Relaxed structures from a DFT study of an O vacancy near the interface of SiO2 on Si(001)

They can include metastable forms and reference structures, such as a clean host or a free molecule. Learned potentials proposed many of the starting structures, and made any amorphous part.

A periodic cell (H6O85Si166, charge +1, net moment 1 μB), relaxed in HSE06:
257
Lattice="12.1738 0 0 0 12.1738 0 -0.3008 0.1299 29.8115" pbc="T T T"
O 0.976 8.317 0.02
O 5.988 6.065 0.117
O 3.798 1.348 0.167
Si 9.371 11.243 0.161
Si 2.259 0.883 0.538
Si 2.46 8.941 0.452
O 10.439 10.097 0.524
Si 5.274 1.881 0.683
Si 4.506 5.538 0.65
Si 7.469 6.612 0.699
Si 11.731 7.677 0.654
Si 7.128 10.555 0.662
Si 11.91 3.882 0.778
Si 9.556 3.286 0.914
O 9.882 0.317 1.029
Si 2.321 10.967 1.717
Si 3.528 7.32 1.838
Si 6.107 0.066 1.939
Si 1.143 2.416 1.952
Si 12.116 5.852 1.984
Si 7.21 8.579 1.958
Si 10.92 9.421 1.961
Si 4.832 3.706 2.06
Si 8.421 4.965 2.056
Si 9.663 1.399 2.238
Si 0.518 10.41 3.196
Si 4.176 11.551 3.167
Si 2.935 3.128 3.32
Si 1.77 6.631 3.269
Si 5.329 7.998 3.256
Si 7.8 0.687 3.444
Si 6.645 4.266 3.413
Si 10.26 5.55 3.394
Si 9.045 9.084 3.353
Si 11.591 1.784 3.451
Si 3.55 1.212 4.574
Si 5.995 6.164 4.644
Si 1.133 8.539 4.558
Si 4.753 9.792 4.642
Si 10.888 3.677 4.696
Si 2.369 4.906 4.726
Si 8.443 10.959 4.677
Si -0.048 12.111 4.736
Si 7.208 2.476 4.801
Si 9.658 7.335 4.774
Si 1.782 0.609 6.026
Si 5.334 1.831 6.029
Si 4.204 5.522 6.042
Si 11.527 7.967 6.029
Si 2.933 9.149 5.985
Si 6.596 10.364 6.017
Si 9.073 3.07 6.08
Si 0.526 4.302 6.052
Si 7.802 6.725 6.062
Si 10.259 11.558 6.054
Si 9.67 1.229 7.402
Si 1.144 2.454 7.373
Si 4.777 3.673 7.385
Si 8.433 4.898 7.414
Si -0.068 6.132 7.395
Si 3.57 7.347 7.383
Si 7.206 8.553 7.408
Si 10.88 9.755 7.42
Si 2.357 10.963 7.385
Si 5.986 12.191 7.382
Si 7.821 0.639 8.733
Si 11.494 1.858 8.744
Si 2.957 3.079 8.741
Si 10.273 5.521 8.748
Si 4.171 11.573 8.748
Si 6.602 4.271 8.755
Si 1.755 6.725 8.75
Si 5.39 7.937 8.767
Si 9.042 9.142 8.768
Si 0.529 10.396 8.759
Si -0.076 0.056 10.115
Si 3.561 1.247 10.089
Si 7.231 2.46 10.11
Si 10.897 3.693 10.104
Si 2.373 4.899 10.111
Si 5.988 6.092 10.128
Si 9.637 7.304 10.131
Si 1.123 8.55 10.09
Si 4.784 9.766 10.112
Si 8.434 10.996 10.092
Si 5.389 1.851 11.441
Si 2.947 9.143 11.437
Si 10.254 11.629 11.447
Si 1.744 0.666 11.477
Si 9.06 3.106 11.459
Si 0.567 4.278 11.467
Si 4.17 5.498 11.514
Si 7.815 6.678 11.502
Si 11.477 7.929 11.451
Si 6.609 10.4 11.453
Si 5.997 0.056 12.816
Si 9.674 1.3 12.811
Si 4.804 3.643 12.845
Si -0.037 6.104 12.799
Si 3.531 7.352 12.843
Si 7.187 8.552 12.773
Si 10.83 9.773 12.757
Si 2.332 10.968 12.761
Si 1.186 2.488 12.886
Si 8.443 4.864 12.913
Si 8.986 9.205 14.102
Si 0.497 10.333 14.078
Si 4.143 11.566 14.117
Si 7.823 0.757 14.154
Si 11.491 1.902 14.195
Si 10.354 5.512 14.175
Si 1.732 6.705 14.234
Si 5.373 7.986 14.15
Si 3.048 3.023 14.284
Si 6.574 4.227 14.275
Si 9.719 7.409 15.413
Si 8.37 11.074 15.42
Si -0.1 12.161 15.409
Si 5.977 6.173 15.476
Si 1.049 8.553 15.542
Si 4.776 9.796 15.527
Si 3.596 1.11 15.619
Si 10.919 3.706 15.619
Si 2.495 4.908 15.592
Si 7.142 2.396 15.749
Si 7.946 6.602 16.634
Si 10.28 11.441 16.706
Si 1.782 0.114 16.789
Si 2.833 9.37 16.79
Si 6.441 10.936 16.758
Si 8.886 3.564 16.875
Si 0.673 4.321 16.911
Si 11.248 8.468 16.865
Si 5.532 1.046 17.011
Si 4.303 5.586 16.997
O 8.298 5.076 17.112
O 10.734 9.962 17.234
O 2.324 10.832 17.3
O 0.334 5.758 17.591
H 4.785 4.369 17.715
H 10.034 0.147 17.879
O 7.855 7.636 17.895
O 3.083 8.445 18.133
O 1.301 0.778 18.197
O 1.069 3.358 18.172
O 6.888 10.17 18.155
O 9.221 3.123 18.422
O 11.331 7.85 18.376
Si 4.153 7.324 18.62
Si 11.669 6.351 18.828
Si 7.036 8.689 18.79
O 5.55 8.082 18.945
Si 1.606 2.11 19.033
O 10.316 5.508 19.031
Si 4.599 1.328 19.236
O 3.214 2.215 19.267
Si 9.644 4.16 19.598
O 4.242 12.026 19.85
O 3.723 6.765 20.11
O 0.394 6.333 20.153
O 7.828 8.839 20.192
O 5.632 2.026 20.28
O 0.787 1.991 20.43
O 10.757 3.43 20.48
O 8.37 4.586 20.471
H 2.058 11.029 20.692
O 6.068 5.747 20.814
H 2.386 7.97 21.031
O 10.584 0.892 21.125
Si 3.405 11.407 21.107
Si 11.537 2.213 21.151
O 8.739 11.147 21.152
O 7.981 1.449 21.311
Si 4.7 6.408 21.364
Si 7.239 4.914 21.544
Si 8.113 9.704 21.52
Si 6.51 2.011 21.631
Si 0.529 6.965 21.621
Si 9.151 0.417 21.714
O 1.701 8.065 21.699
O 4.178 10.13 21.72
O 11.315 7.672 22.033
O 6.651 3.532 22.151
O 5.059 7.734 22.205
O 3.307 0.352 22.294
O 3.958 5.309 22.282
O 6.712 9.851 22.304
O 9.168 9.019 22.517
O 0.782 5.711 22.616
Si 5.229 9.29 22.588
O 11.784 2.647 22.696
O 5.784 1.13 22.812
O 7.763 5.805 22.793
O 3.814 2.768 23.123
O 9.978 4.563 23.177
Si 10.369 8.217 23.197
O 9.229 0.41 23.339
Si 4.228 1.232 23.262
Si 3.862 4.315 23.54
Si 11.024 3.525 23.817
Si 8.962 5.622 23.857
Si 1.081 5.351 24.145
O 9.738 7.015 24.081
O 11.256 9.11 24.238
O 4.98 9.475 24.192
O 2.473 4.579 24.303
O 11.503 0.4 24.6
O 5.063 4.579 24.598
O 1.735 11.323 24.627
Si 9.964 0.945 24.654
O -0.066 4.339 24.7
O 3.943 0.704 24.82
O 10.145 2.538 24.754
O 1.147 6.711 24.997
O 4.762 7.106 25.166
O 8.467 5.067 25.281
Si 0.404 11.79 25.419
Si 5.408 8.555 25.459
O 7.025 8.528 25.634
Si 2.834 12.036 25.596
Si 4.993 5.649 25.811
Si 11.144 9.232 25.853
O 9.23 0.419 25.959
O 9.577 9.331 26.139
O 1.491 0.815 26.284
O -0.247 10.623 26.291
Si 1.138 7.317 26.486
O 2.231 8.513 26.58
Si 7.789 5.088 26.74
O 6.346 5.797 26.654
O 11.856 8.023 26.66
Si 8.051 9.258 26.656
O 3.786 5.199 26.762
O 7.512 10.777 26.8
O 3.217 11.058 26.79
O 4.779 9.07 26.866
H -0.265 2.334 27.179
O 7.436 3.594 27.217
Si 8.346 12.1 27.205
Si 3.288 9.491 27.31
Si 1.117 2.043 27.55
O 1.44 6.081 27.513
O 2.009 3.399 27.553
O 7.337 1.067 27.7
Si 2.587 4.942 27.785
O 8.748 5.905 27.758
O 8.123 8.476 28.061
Si 7.292 2.52 28.407
O 9.344 11.716 28.406
Si 8.734 7.161 28.817
O 1.239 1.123 28.853
O 3.019 9.416 28.89
O 5.885 2.541 29.22
H 6.065 10.477 29.214
O 3.197 5.134 29.262
O 10.26 7.45 29.337
O 8.553 2.807 29.362

A periodic cell (H12O171Si332, charge +1, net moment 1 μB), relaxed in HSE06:
515
Lattice="12.1738 12.1738 0 -12.1738 12.1738 0 -0.3008 0.1299 29.8115" pbc="T T T"
O 0.979 8.318 0.023
O 0.967 20.505 0.031
O 5.986 6.067 0.127
Si 9.37 11.249 0.149
Si -2.8 11.258 0.145
O 5.985 18.255 0.124
O -8.377 13.533 0.171
O 3.825 13.542 0.249
Si 2.47 8.946 0.424
Si 2.455 21.126 0.448
O -1.74 10.103 0.511
Si -9.916 13.069 0.536
O -1.732 22.286 0.528
Si 4.497 5.549 0.648
Si -0.439 7.682 0.65
Si 2.274 13.088 0.574
Si -4.704 6.627 0.694
Si -5.043 10.567 0.656
Si 7.129 10.562 0.662
Si -6.903 14.073 0.689
Si 5.306 14.074 0.717
Si 4.502 17.723 0.652
Si -4.705 18.786 0.703
Si -0.449 19.856 0.661
Si -0.264 3.895 0.788
Si -0.261 16.076 0.761
Si -2.616 3.296 0.913
Si -2.608 15.462 0.93
O -2.293 12.491 1.038
O 9.872 12.507 1.012
Si -9.855 10.978 1.716
Si 2.332 10.974 1.708
Si 3.528 7.334 1.836
Si 3.525 19.506 1.839
Si -1.254 9.433 1.947
Si -6.065 12.251 1.935
Si 1.143 2.423 1.955
Si -0.054 5.865 1.992
Si -4.962 8.593 1.957
Si 7.212 8.584 1.958
Si 6.122 12.243 1.955
Si 1.124 14.603 1.973
Si -0.071 18.041 2.001
Si -1.257 21.604 1.962
Si -3.754 4.978 2.054
Si -7.351 15.894 2.065
Si 4.837 15.903 2.075
Si -3.753 17.141 2.067
Si -2.509 13.573 2.247
Si 9.663 13.577 2.232
Si 0.526 10.413 3.187
Si -7.997 11.56 3.164
Si 4.18 11.553 3.169
Si 0.518 22.589 3.199
Si 2.932 3.135 3.327
Si 1.776 6.64 3.272
Si -6.843 8.008 3.254
Si 5.33 8.005 3.256
Si -3.125 9.093 3.349
Si 2.931 15.314 3.325
Si 1.768 18.813 3.273
Si -0.584 1.786 3.448
Si -1.914 5.556 3.394
Si -4.374 12.864 3.447
Si -5.533 16.447 3.417
Si 6.651 16.456 3.422
Si -1.918 17.731 3.41
Si -3.13 21.263 3.357
Si 7.812 12.862 3.455
Si -0.584 13.955 3.469
Si 5.993 6.17 4.648
Si 1.133 8.546 4.557
Si -7.42 9.801 4.642
Si 4.757 9.798 4.645
Si -8.623 13.392 4.577
Si 3.552 13.394 4.572
Si 1.134 20.718 4.562
Si -1.287 3.681 4.694
Si 2.367 4.913 4.73
Si -6.176 6.177 4.651
Si -3.731 10.963 4.679
Si 8.447 10.961 4.687
Si -0.044 12.107 4.739
Si -1.29 15.852 4.707
Si 2.372 17.089 4.732
Si -0.047 24.289 4.738
Si -2.515 7.344 4.772
Si -4.968 14.655 4.802
Si 7.212 14.657 4.802
Si -2.516 19.516 4.782
Si 4.204 5.526 6.046
Si -0.645 7.971 6.029
Si 2.934 9.154 5.986
Si -5.577 10.369 6.019
Si 6.597 10.367 6.023
Si -10.392 12.786 6.028
Si 1.786 12.784 6.027
Si -6.839 14.009 6.033
Si 5.336 14.009 6.028
Si 4.207 17.704 6.047
Si -0.645 20.146 6.034
Si 2.935 21.33 5.987
Si -3.098 3.075 6.082
Si 0.524 4.306 6.053
Si -4.369 6.735 6.066
Si -1.913 11.558 6.055
Si 10.264 11.56 6.061
Si -3.106 15.248 6.086
Si 0.528 16.481 6.056
Si -4.374 18.904 6.067
Si 1.145 2.457 7.374
Si -3.739 4.904 7.415
Si -0.07 6.136 7.395
Si 3.57 7.35 7.385
Si -4.967 8.559 7.413
Si 7.206 8.556 7.414
Si -1.294 9.757 7.422
Si -9.815 10.967 7.387
Si 2.36 10.967 7.386
Si -6.187 12.195 7.385
Si 5.987 12.197 7.383
Si -2.504 13.404 7.402
Si 9.672 13.407 7.404
Si 1.146 14.63 7.373
Si -7.397 15.85 7.388
Si 4.779 15.851 7.385
Si -3.743 17.076 7.419
Si -0.068 18.309 7.399
Si 3.572 19.527 7.386
Si -1.29 21.932 7.427
Si -0.678 1.86 8.746
Si 4.174 11.576 8.75
Si -4.351 12.814 8.735
Si 7.823 12.815 8.735
Si -0.679 14.034 8.744
Si -9.217 15.254 8.744
Si 2.959 15.254 8.741
Si -1.9 5.524 8.75
Si 1.754 6.726 8.751
Si -6.783 7.941 8.771
Si 5.39 7.937 8.771
Si -3.131 9.146 8.773
Si 0.53 10.398 8.759
Si -8.001 11.576 8.751
Si -5.573 16.446 8.76
Si 6.604 16.448 8.756
Si -1.901 17.697 8.751
Si 1.756 18.902 8.752
Si -3.13 21.317 8.773
Si 0.533 22.571 8.763
Si -1.275 3.695 10.105
Si 2.372 4.9 10.112
Si -2.537 7.307 10.133
Si 1.122 8.552 10.089
Si -7.389 9.769 10.116
Si 4.786 9.768 10.113
Si -3.74 10.999 10.098
Si 8.437 10.999 10.095
Si -12.247 12.231 10.118
Si -0.076 12.232 10.115
Si -8.612 13.422 10.093
Si 3.562 13.423 10.09
Si -4.942 14.634 10.113
Si 7.233 14.636 10.111
Si -1.276 15.868 10.105
Si 2.374 17.075 10.111
Si -6.186 18.266 10.132
Si 5.988 18.268 10.129
Si -2.535 19.479 10.135
Si 1.125 20.725 10.094
Si 2.947 9.142 11.435
Si -6.783 14.024 11.444
Si 5.391 14.025 11.441
Si 2.948 21.317 11.442
Si -3.112 3.107 11.461
Si 0.568 4.278 11.47
Si 4.17 5.496 11.517
Si -4.359 6.68 11.503
Si -0.697 7.931 11.451
Si -5.565 10.402 11.458
Si 6.611 10.4 11.454
Si -1.918 11.631 11.45
Si 10.258 11.63 11.45
Si -10.428 12.839 11.481
Si 1.745 12.84 11.477
Si -3.113 15.279 11.462
Si 0.568 16.452 11.468
Si 4.17 17.673 11.515
Si -4.357 18.85 11.505
Si -0.695 20.103 11.454
Si -0.037 6.106 12.799
Si 3.531 7.351 12.842
Si -4.988 8.552 12.777
Si 7.189 8.551 12.774
Si -1.344 9.772 12.758
Si -9.841 10.967 12.766
Si 2.331 10.965 12.757
Si -6.178 12.229 12.824
Si 5.999 12.229 12.816
Si -2.499 13.474 12.816
Si 9.679 13.475 12.813
Si -7.369 15.815 12.847
Si 4.804 15.817 12.843
Si -0.034 18.278 12.802
Si 3.531 19.525 12.847
Si -1.341 21.946 12.759
Si 1.186 2.487 12.89
Si -3.731 4.866 12.912
Si 1.185 14.662 12.886
Si -3.728 17.036 12.916
Si 5.374 7.983 14.148
Si -3.188 9.206 14.106
Si 8.989 9.203 14.103
Si 0.499 10.329 14.077
Si -8.032 11.563 14.125
Si 4.142 11.561 14.111
Si 0.499 22.503 14.083
Si -0.68 1.905 14.202
Si -1.822 5.516 14.173
Si 1.734 6.702 14.233
Si -6.801 7.985 14.154
Si -4.35 12.929 14.159
Si 7.827 12.929 14.151
Si -0.681 14.076 14.199
Si -1.816 17.683 14.179
Si 1.734 18.875 14.24
Si -9.124 15.19 14.286
Si 3.048 15.196 14.281
Si -5.598 16.398 14.277
Si 6.574 16.402 14.273
Si -2.458 7.41 15.416
Si -3.804 11.072 15.427
Si 8.371 11.072 15.419
Si -0.099 12.157 15.406
Si -2.453 19.581 15.415
Si -0.101 24.331 15.411
Si -6.198 6.17 15.479
Si 1.051 8.549 15.541
Si -7.399 9.792 15.534
Si 4.775 9.792 15.522
Si -6.196 18.344 15.475
Si 1.053 20.723 15.548
Si -1.256 3.717 15.621
Si 2.499 4.902 15.589
Si -8.58 13.279 15.629
Si 3.594 13.279 15.608
Si -1.25 15.88 15.627
Si 2.497 17.076 15.598
Si 7.144 14.569 15.74
Si -5.03 14.569 15.753
Si -4.232 6.6 16.637
Si -4.227 18.774 16.633
Si 6.439 10.935 16.75
Si -1.89 11.44 16.708
Si 10.28 11.435 16.709
Si -9.339 9.361 16.804
Si 2.835 9.362 16.79
Si -5.732 10.931 16.766
Si -10.398 12.278 16.799
Si 1.783 12.282 16.785
Si -3.29 3.563 16.873
Si 0.675 4.329 16.908
Si -0.924 8.465 16.864
Si -3.285 15.737 16.88
Si 0.681 16.487 16.924
Si -0.924 20.635 16.869
Si 4.305 5.581 16.995
Si -6.641 13.217 17.014
Si 5.531 13.22 16.988
Si 4.306 17.754 17.003
O -3.881 5.074 17.111
O -3.877 17.249 17.11
O -1.434 9.959 17.233
O -1.438 22.13 17.236
O -9.851 10.824 17.31
O 2.327 10.826 17.294
O 0.387 5.773 17.599
O 0.353 17.928 17.601
H -7.385 16.532 17.702
H 4.791 16.53 17.706
O -4.326 7.633 17.897
H -2.133 12.319 17.881
H 10.033 12.314 17.882
O -4.317 19.813 17.889
O 3.084 8.435 18.131
O 6.884 10.168 18.146
O 3.085 20.605 18.144
O 1.041 3.345 18.16
O -5.291 10.162 18.161
O -10.9 12.939 18.201
O 1.291 12.943 18.187
O 1.076 15.521 18.181
O -2.958 3.117 18.417
O -0.837 7.845 18.373
O -2.951 15.295 18.423
O -0.836 20.016 18.378
Si 4.154 7.314 18.622
Si 4.154 19.484 18.639
Si -0.479 6.351 18.828
Si -5.139 8.683 18.802
Si 7.034 8.69 18.786
Si -0.493 18.518 18.836
O 5.55 8.077 18.936
Si 1.588 2.104 19.025
O -1.817 5.478 18.988
O -6.627 8.078 18.96
Si 1.602 14.264 19.042
O -1.845 17.67 19.022
Si -7.588 13.51 19.231
Si 4.614 13.498 19.209
O -8.979 14.383 19.229
O 3.212 14.359 19.265
Si -2.518 4.158 19.584
Si -2.519 16.327 19.602
O 4.304 12.009 19.811
O -7.923 12.032 19.855
O 3.73 6.746 20.108
O 3.722 18.912 20.123
O 0.393 6.342 20.166
O -4.336 8.83 20.195
O 7.828 8.842 20.183
O 5.675 14.234 20.194
O 0.4 18.502 20.162
O -6.599 14.258 20.275
O 0.795 2.005 20.437
O -3.778 4.638 20.446
O 0.772 14.136 20.428
O -1.426 3.414 20.479
O -1.408 15.595 20.478
O -3.791 16.767 20.469
H 2.106 11.033 20.636
H -10.097 11.005 20.677
O -6.1 17.904 20.813
O 6.078 17.928 20.804
H 2.404 20.139 21.042
H 2.389 7.957 21.057
O 8.746 11.147 21.137
Si -8.757 11.393 21.106
Si 3.447 11.41 21.074
O 10.622 13.038 21.115
Si -0.634 2.208 21.156
O -3.457 11.145 21.154
O -1.625 13.074 21.151
O -4.246 13.607 21.185
O 8.045 13.649 21.203
Si -0.643 14.374 21.169
Si 4.71 6.399 21.366
Si 4.7 18.543 21.38
Si -4.915 4.927 21.526
Si -4.055 9.693 21.531
Si 8.115 9.707 21.513
Si 6.564 14.188 21.541
Si -4.922 17.085 21.547
Si 0.525 6.956 21.646
Si -5.682 14.194 21.6
Si 0.539 19.143 21.629
O 1.713 8.038 21.735
O -7.979 10.118 21.718
O 4.192 10.124 21.708
Si -3.081 12.609 21.695
Si 9.168 12.596 21.678
O 1.701 20.256 21.688
O -0.851 19.85 22.03
O -0.855 7.666 22.063
O 6.698 15.697 22.102
O -7.147 7.703 22.226
O 5.079 7.734 22.179
O 3.359 12.555 22.219
O -5.499 15.698 22.152
O 3.971 5.312 22.301
O -5.461 9.804 22.312
O 6.72 9.856 22.298
O -8.875 12.509 22.292
O 3.999 17.407 22.284
O -2.989 9.024 22.521
O -3.003 21.188 22.502
O 0.765 5.683 22.621
Si -6.948 9.26 22.599
Si 5.239 9.286 22.586
O 0.806 17.903 22.63
O -0.415 2.646 22.701
O 5.874 13.253 22.677
O -0.375 14.829 22.699
O -4.41 5.818 22.782
O -6.404 13.31 22.782
O -4.401 17.978 22.794
O -8.387 14.941 23.095
O -2.209 4.577 23.201
Si -1.791 8.236 23.23
Si 4.345 13.316 23.237
Si -7.956 13.409 23.245
O 3.929 14.869 23.21
O -2.191 16.729 23.185
Si -1.804 20.392 23.191
O 9.211 12.615 23.305
O -3.13 12.685 23.311
Si 3.849 4.306 23.547
Si 3.893 16.426 23.564
Si -1.17 3.524 23.828
Si -1.144 15.684 23.834
Si -3.228 5.646 23.867
Si -3.202 17.792 23.86
O -2.447 7.032 24.099
O -2.428 19.19 24.077
Si 1.061 5.339 24.157
O -0.903 9.133 24.249
O 5.001 9.437 24.189
O -7.195 9.457 24.201
Si 1.103 17.503 24.153
O -0.925 21.303 24.223
O 2.462 4.582 24.309
O 2.473 16.689 24.266
O -0.857 12.399 24.488
O -10.448 11.351 24.622
O 11.48 12.581 24.586
Si -2.297 13.109 24.617
Si 9.936 13.121 24.637
O -7.13 16.693 24.624
O 5.063 16.766 24.636
O -0.072 4.31 24.713
O 4.245 12.619 24.702
O -2.031 14.695 24.745
O -0.071 16.525 24.702
O -2.057 2.538 24.759
O -8.239 12.897 24.81
O 1.087 6.698 25.003
O 1.703 11.976 24.981
O 1.205 18.853 25.024
O 4.816 7.056 25.108
O 4.751 19.284 25.221
O -3.763 5.101 25.28
O -3.712 17.253 25.284
Si 5.431 8.511 25.446
Si -11.783 11.814 25.41
Si -6.761 8.556 25.482
O -5.143 8.529 25.649
O 7.052 8.503 25.621
Si -9.35 12.064 25.591
Si 0.233 12.133 25.633
Si 4.991 5.621 25.812
Si 3.091 12.255 25.777
Si -1.033 21.427 25.837
Si -0.994 9.353 25.859
O -3.076 12.647 25.931
O 9.198 12.576 25.933
Si 4.949 17.815 25.86
O -2.584 9.399 26.128
O -2.596 21.522 26.137
O -0.238 10.723 26.314
O -10.698 13.016 26.275
O -0.254 22.819 26.282
Si 1.112 7.338 26.482
O 2.269 8.461 26.549
Si 1.152 19.524 26.483
O 2.224 20.744 26.547
O 0.331 13.459 26.599
O -0.315 20.216 26.627
O -5.877 5.773 26.723
O -0.304 8.111 26.664
Si -4.1 9.278 26.65
Si 8.052 9.251 26.651
O 3.301 10.969 26.728
Si -4.383 17.245 26.745
O -5.842 17.924 26.678
Si -4.418 5.091 26.75
O 3.757 5.235 26.758
O -4.691 10.775 26.828
O 7.498 10.764 26.808
O -8.961 11.096 26.791
O 2.921 13.534 26.762
O 3.711 17.361 26.769
O 4.811 8.957 26.876
O -7.395 9.105 26.875
H -0.28 2.349 27.193
Si -3.869 12.114 27.208
Si 8.334 12.09 27.198
O -4.71 15.742 27.217
O 7.445 15.755 27.21
Si -8.891 9.524 27.302
Si 3.32 9.453 27.273
O 1.398 6.092 27.516
Si 1.572 14.075 27.485
Si 1.107 2.063 27.55
O 1.996 3.419 27.556
O 1.77 15.698 27.633
O 1.44 18.362 27.581
O 7.342 13.235 27.715
Si 2.562 4.972 27.783
O -3.442 5.898 27.763
O -4.886 13.224 27.766
Si 2.513 17.144 27.818
O -3.432 18.068 27.767
O -4.017 8.483 28.05
O -4.041 20.645 28.058
O -2.842 11.739 28.393
O 9.346 11.71 28.392
Si -4.888 14.697 28.427
Si 7.302 14.694 28.409
Si -3.435 7.163 28.809
O -10.933 13.311 28.85
Si -3.441 19.33 28.817
O -9.173 9.434 28.881
O 3.026 9.377 28.862
O 1.284 13.375 28.916
H -6.121 10.479 29.22
H 6.054 10.486 29.222
O -6.299 14.762 29.236
H -0.166 16.442 29.162
O 3.184 5.156 29.259
O -1.908 7.432 29.342
O 5.914 14.726 29.25
O 3.189 17.321 29.277
O -1.916 19.621 29.345
O -3.633 14.985 29.389
O 8.573 14.992 29.353
